Computed values

crystal	space group	theory	worst-axis ρ0λ [×10⁻¹⁶ Ω m²]
CeRuIn2	Cmcm	r²SCAN	45.6